DFT results

Within r2SCAN+rVV10, the reaction Si-H* + MoCl5 → Si-MoCl4* + HCl on H/Si$_{0.5}$Ge$_{0.5}$(100)-(2×1) (two H per dimer, one on each atom) (lateral cell area: 1.22 nm²) (remark: one random arrangement of the alloy) is found to have a bond distance of the new Mo-Si bond in the final state of 2.47 Å.